When H$_2$OF$_3$ (C2, monoclinic) is calculated with BSE on r2SCAN, the O K-edge linear dichroism is 10.636 Mb and the BSE core-exciton binding energy of the first O K-edge peak is 7.9 eV.